DFT results

Crystal; Space group; Case; Theory; Remark; Result; expt.
tetragonal RuLaSiN; P4/nmm; -; r2SCAN; -; "modulus of rigidity (G) 67 GPa; elastic modulus (E) 177 GPa"; -
wolframite-type MgWO4; P2/c; -; PBEsol with ACBN0's U's; -; site-averaged ACBN0 Hubbard correction U for the p manifold of the anion with the highest electronegativity 8.6 eV; -
hexagonal Bi2Pd2Li; P-6m2; -; r2SCAN; -; "modulus of rigidity (G) 21 GPa; elastic modulus (E) 59 GPa"; -
monoclinic MoW6Ta3; P21/m; -; r2SCAN; -; "modulus of rigidity (G) 120 GPa; elastic modulus (E) 316 GPa"; -
orthorhombic Rb2O2; Immm; -; r2SCAN; -; volume per atom 22.2 Å3/atom; -
Ti4Nb3Al9; P4/mmm; (101) surface; r2SCAN; on the Ti2NbAl5 side of (101), N next to Nb and Ti, H to Nb; "activation barrier Ea for NH3(ads) dissociation calculated with the r2SCAN functional 0.69 eV; r2SCAN transition-state energy for NH3 dissociation -0.395 eV"; -
NiAs-type VP; P63/mmc; -; PBEsol; -; "mass density 5.28 g/cm3; E_hull (compound itself excluded from the hull) -42 meV atom⁻¹; Fermi-level density of states 0.62 per eV per atom"; density 5 g/cm³ (X-ray)
monoclinic Zn3SeS2; Cc; start: r²SCAN; G0W0@r2SCAN; -; "minimum direct gap from r²SCAN-based G₀W₀ 3.31 eV; energy difference between the lowest direct and fundamental quasiparticle gaps (G₀W₀, r²SCAN starting point) 0.00 eV"; -
alumotantite (TaAlO4); -; point defect O_i; the study of a defect (r2SCAN, against HSE06's band edges); -; "ΔHf of the defect at EF = E_VBM + Eg/2 in its most favorable growth limit 3.82 eV; ΔEf of the interstitial (EF at mid-gap, μ of the pure element) 2.72 eV; defect formation energy at mid-gap on the lowest-energy site under the most favorable growth conditions 3.82 eV"; -
monoclinic PtY2Ge; P21/m; point defect Ni_i; r2SCAN; -; "binding energy Eb of one inserted Ni atom -0.88 eV; partial atomic volume of a single added Ni atom 8.1 Å^3; Ni-induced change in net cell magnetic moment (one atom added) 0.00 Bohr magnetons"; -
Pr6P5; C2/m; -; r2SCAN+rVV10; -; "elongation of the equilibrium crystal shape 1.01; Wulff shape flatness 1.011; relative area of the most exposed facet family in the Wulff construction 60 %; Wulff-shape surface energy Σγ_hkl A_hkl/ΣA_hkl 0.90 J/m²; formation energy of a 5 nm nanoparticle -1.389 eV atom⁻¹; sphericity of the Wulff shape 0.83"; -
orthorhombic AgMg4Sr (021) surface; Cmcm; -; r2SCAN; -; WF 2.89 eV; -
orthorhombic PtCa3Sb2; Pnma; -; r2SCAN+rVV10; -; volume per atom 27.3 Å3/atom; -
orthorhombic Nb2SrO4; Pbcm; -; HSE06; -; "clamped-ion dielectric permittivity ε(∞) 7.60; frequency of the lowest-lying optic mode at the zone centre 44 cm⁻¹; highest Γ-point phonon frequency including LO–TO splitting 722 cm⁻¹"; -
tetragonal Bi2ZnTi4 (411) surface; I4/mcm; -; r2SCAN+rVV10; -; WF 3.95 eV; -
orthorhombic Pd3MnGe2 (011) surface; Pnma; -; r2SCAN; -; surface formation energy 1.25 J/m²; -